Calculated properties

PBEsol predicts that the (101) facet of Hf2MnB2 (hafnium manganese boride) (P4/mbm, tetragonal) (5.8 Å thick) has a work function of 3.69 eV. HSE03 gives intermetallic Ta2Mn (I4/mmm, tetragonal) a density of states within about 0.2 eV of the Fermi level of 0.294 states/eV per atom and a mean Fermi velocity of 7.434 10⁵ m/s. GAM predicts that the (11-20) facet of SrCoAsO6 (P312, trigonal) (4.9 Å thick) has an electron affinity of 6.23 eV. PBEsol gives the (100) surface of PdNi4 (C2/m) (3.6 Å film) a density of states within about 0.2 eV of the Fermi level of 2.020 states/eV per atom, a spin polarisation near the Fermi level of -76.92 % and a largest spin moment on one atom of 0.808 μB.